Computed values

Al(CH3)2Cl adsorbed on Al-terminated RuAl(100) precovered with 2.5 Me-amd per nm² (1.61 nm² cell, Me-amd: N,N'-dimethylacetamidinate) was studied in optB88-vdW//rev-vdW-DF2 (remark: the same calculation in rev-vdW-DF2 missed its lab check on clean surfaces), where its binding energy to the surface (negative if bound) equals -1.50 eV. Within rev-vdW-DF2, MoH2Cp2 adsorbed on Mo(321) precovered with 10.8 O per nm² (1.67 nm² cell) (remark: this method missed its lab check on clean surfaces; an adsorbate's ring lies on the surface, and has nearly left its metal; an adsorbed state may be short-lived; it may split as it lands) is found to have a binding energy to the surface (negative if bound) of -1.51 eV and a shift in adsorption energy vs. the clean surface (positive if weaker) of 3.04 eV. Within RPBE-D3//r2SCAN+rVV10, octafluorocyclobutane adsorbed on Si(111), with one Cl on each top Si atom (adsorbed as the whole molecule, 0.87 per square nanometre) (remark: not checked against measurements) is found to have a ΔE_ads (negative means binding) of -0.16 eV. CH4 adsorbed on α-cristobalite SiO2(101) with 4.9 OCH3 per nm² (adsorbed as the whole molecule, 0.61 per square nanometre) was studied in RPBE-D3//r2SCAN+rVV10 (remark: not checked against measurements), where its ΔE_ads (negative means binding) equals -0.16 eV. AlH2(iPr-amd) adsorbed on Al-terminated Ni2Al3(10-11) (iPr-amd: N,N'-diisopropylacetamidinate) was studied in RPBE//rev-vdW-DF2 (remark: the same calculation in rev-vdW-DF2 missed its lab check), where its binding energy to the surface (negative if bound) equals -0.20 eV and its ΔE_form (ref. Al(s), CH4(g), NH3(g), H2(g)) equals 7.74 eV. Si2Cl6 on a C54 TiSi2(131) surface terminated by both Si and Ti atoms (indexed with a < b < c) was studied in rev-vdW-DF2 (remark: this method missed its lab check), where its binding energy to the surface (negative if bound) equals -1.16 eV and its formation energy (gas-phase references: HCl, SiH4, H2) equals -5.91 eV. Within RPBE//rev-vdW-DF2, CH3OH adsorbed on Rh(111) precovered with 3.0 PF3 per nm² (1.01 nm² cell) (remark: the same calculation in rev-vdW-DF2 missed its lab check on clean surfaces) is found to have a binding energy to the surface (negative if bound) of -0.02 eV and a shift in adsorption energy vs. the clean surface (positive if weaker) of 0.00 eV. Within RPBE//rev-vdW-DF2, a MoO2Cl2 adsorbate on Si-terminated Mo3Si(110) bearing 14.8 H atoms nm⁻² (supercell area of 1.35 nm²) (remark: the same calculation in rev-vdW-DF2 missed its lab check on clean surfaces; the layer rearranges into a higher form than its reference, and a lower one may exist; an adsorbed state may be short-lived) is found to have a binding energy to the surface (negative if bound) of -0.47 eV. Within RPBE-D3//r2SCAN+rVV10, aniline adsorbed on bare monoclinic ZrO2(001) (adsorbed as the whole molecule, 0.93 per square nanometre) (remark: the surface is metastable, as it has a lower form) is found to have a ΔE_ads (negative means binding) of -1.26 eV. the SiF2I2 adsorbate on the Co/Si-terminated CoSi2(110) facet was studied in optB88-vdW//rev-vdW-DF2 (remark: the same calculation in rev-vdW-DF2 missed its lab check), where its binding energy to the surface (negative if bound) equals -0.90 eV and its formation energy relative to HF(g), SiH4(g), HI(g) and H2(g) equals -4.79 eV. Within optB88-vdW//rev-vdW-DF2, SiH2Cl2 adsorbed on Si-terminated IrSi(011) (axes b < a < c) precovered with 10.2 F per nm² (1.57 nm² cell) (remark: the same calculation in rev-vdW-DF2 missed its lab check on clean surfaces; the surface itself rearranges; the layer rearranges into a lower form than its reference; an adsorbed state may be short-lived; it may split as it lands; the layer has a lower arrangement that the search missed; the search may have missed a lower arrangement of the layer; may include a further rebuilding of the surface) is found to have a binding energy to the surface (negative if bound) of -0.19 eV. ZrCl3 on Al-terminated ZrAl3(110) with the ZrAl₃-type (D0₂₃) structure was studied in RPBE//rev-vdW-DF2 (remark: the same calculation in rev-vdW-DF2 missed its lab check), where its binding energy to the surface (negative if bound) equals -1.82 eV and its reaction energy of formation from solid zirconium, gaseous HCl and gaseous H2 equals -4.74 eV. Within r2SCAN+rVV10, octafluorocyclobutane adsorbed on Ge(100)-(2×1), with one OH and one H on each dimer, and every OH on the same side of the row (adsorbed as the whole molecule, 0.78 per square nanometre) (remark: not checked against measurements) is found to have a ΔE_ads (negative means binding) of -0.46 eV. Within rev-vdW-DF2//r2SCAN+rVV10, OH adsorbed at the bare (001) face of monoclinic WO3 (adsorbed as the whole molecule, 0.92 per square nanometre) (remark: not checked against measurements) is found to have a ΔE_ads (negative means binding) of -1.11 eV. Within r2SCAN+rVV10//rev-vdW-DF2, HCOOH adsorbed on Ir(111) precovered with 7.8 CO per nm² (1.03 nm² cell) (remark: the same calculation in rev-vdW-DF2 missed its lab check on clean surfaces) is found to have a binding energy to the surface (negative if bound) of -0.80 eV and a shift in adsorption energy vs. the clean surface (positive if weaker) of 0.17 eV. Within r2SCAN+rVV10, RuCp2 adsorbed on bare β-Si3N4(0001) (adsorbed as the whole molecule, 0.67 per square nanometre) (remark: not checked against measurements; partly dissociated, with a bond stretched by over 18%; the surface is metastable, as it has a lower form) is found to have a ΔE_ads (negative means binding) of -3.33 eV. Within r2SCAN+rVV10//rev-vdW-DF2, N2O adsorbed on the Ru(0001) surface with 1.9 preadsorbed Cp ligands per nm² (supercell area of 1.59 nm²) (remark: the same calculation in rev-vdW-DF2 missed its lab check on clean surfaces) is found to have a binding energy to the surface (negative if bound) of -1.73 eV. PtF6 adsorbed on silicon-terminated PtSi(011) (lattice axes b < a < c) with a precoverage of 2.5 H per nm² (supercell area of 1.58 nm²) was studied in rev-vdW-DF2 (remark: this method missed its lab check on clean surfaces; it may split as it lands), where its binding energy to the surface (negative if bound) equals -6.49 eV. Within RPBE-D3//r2SCAN+rVV10, CF2 on fluorinated anatase TiO2(001) exposing 4.7 terminal F per 100 Å² (adsorbed as the whole molecule, 0.78 per square nanometre) (remark: not checked against measurements; distant slab atoms move, so it may depend on the cell's size; the real surface's reconstruction is left out; at best metastable, as a reacted form is lower in r2SCAN+rVV10) is found to have a ΔE_ads (negative means binding) of -0.73 eV. Hf(NEtMe)4 adsorbed on Si0.5Ge0.5(100), with OH on each dimer's Si and H on its Ge, on alternate sides of the row (coverage 0.41 per nm², intact) was studied in r2SCAN+rVV10 (remark: not checked against measurements; one random arrangement of the alloy; at best metastable, as a reacted form is lower in r2SCAN+rVV10), where its ΔE_ads (negative means binding) equals -1.06 eV. Zr(NMe2)4 adsorbed on a free monolayer of h-BN (adsorbed as the whole molecule, 0.74 per square nanometre) was studied in HSE06-D3//r2SCAN+rVV10 (remark: not checked against measurements), where its ΔE_ads (negative means binding) equals -0.74 eV. Within rev-vdW-DF2, CH2CNH on Pt(111) (remark: this method missed its lab check) is found to have a binding energy to the surface (negative if bound) of -2.02 eV and a formation energy (gas-phase references: CH4, NH3, H2) of 2.28 eV. AlH2(hfac) adsorbed on Al/Cu-terminated θ-CuAl2(101) (hfac: hexafluoroacetylacetonate) was studied in optB88-vdW//rev-vdW-DF2 (remark: the same calculation in rev-vdW-DF2 missed its lab check), where its binding energy to the surface (negative if bound) equals -2.17 eV and its reaction energy of formation from solid aluminum and the gases H2O, CH4, HF and H2 equals 6.14 eV. Within HSE06-D3//r2SCAN+rVV10, W(CO)6 on amorphous Al2O3 (7.2 F per nm²) (adsorbed as the whole molecule, 0.90 per square nanometre) (remark: not checked against measurements; one small patch, and a learned potential made the glass; the surface is metastable, as it has a lower form) is found to have a ΔE_ads (negative means binding) of -1.00 eV. AlI on the Al-terminated (100) surface of NiAl was studied in optB88-vdW//rev-vdW-DF2 (remark: the same calculation in rev-vdW-DF2 missed its lab check), where its binding energy to the surface (negative if bound) equals -2.75 eV and its reaction energy of formation from solid aluminum, gaseous HI and gaseous H2 equals -2.43 eV. Al(N(CH3)2)3 adsorbed on Al/Sc-terminated Al3Sc(111) precovered with 3.4 N(CH3)2 per nm² (supercell area of 2.03 nm²) was studied in RPBE//rev-vdW-DF2 (remark: the same calculation in rev-vdW-DF2 missed its lab check on clean surfaces), where its binding energy to the surface (negative if bound) equals 0.35 eV. WOF4 adsorbed on Si-terminated tetragonal WSi2(112) precovered with 5.6 I per nm² (1.24 nm² cell) was studied in rev-vdW-DF2 (remark: this method missed its lab check on clean surfaces; the surface itself rearranges; the layer has a lower arrangement that the search missed; may include a further rebuilding of the surface), where its binding energy to the surface (negative if bound) equals -0.41 eV. Within RPBE//rev-vdW-DF2, Mo(N(CH3)2)4 adsorbed on Si-terminated tetragonal MoSi2(112) precovered with 19.4 Mo per nm² (supercell area of 1.65 nm²) (remark: the same calculation in rev-vdW-DF2 missed its lab check on clean surfaces) is found to have a binding energy to the surface (negative if bound) of -2.03 eV. Within RPBE-D3//r2SCAN+rVV10, adsorbed SiF4 on the hydroxylated (001) surface of monoclinic HfO2, with 7.6 bridging OH groups per nm² (adsorbed as the whole molecule, 0.95 per square nanometre) (remark: not checked against measurements) is found to have a ΔE_ads (negative means binding) of -0.85 eV. adsorbed Si2H6 on the Si-terminated (111) surface of NiSi2 at a preadsorbed Si coverage of 15.6 atoms nm⁻² (supercell area of 1.15 nm²) was studied in r2SCAN+rVV10//rev-vdW-DF2 (remark: the same calculation in rev-vdW-DF2 missed its lab check on clean surfaces), where its binding energy to the surface (negative if bound) equals -0.32 eV and its shift in adsorption energy vs. the clean surface (positive if weaker) equals 0.03 eV. N* on clean Nb(110) (adsorbate loading of 0.81 per nm²) was studied in vdW-DF2 (remark: the same calculation in r2SCAN+rVV10 missed its lab check), where its ΔE_ads (negative means binding) equals -7.36 eV and its E_ad referenced to 0.5 N2 equals -2.24 eV. Within rev-vdW-DF2, CH3C(CH2)CH3 adsorbed on Ni(111) (remark: this method missed its lab check) is found to have a binding energy to the surface (negative if bound) of -1.11 eV and an E_form using CH4 gas and H2 gas as references of 2.18 eV.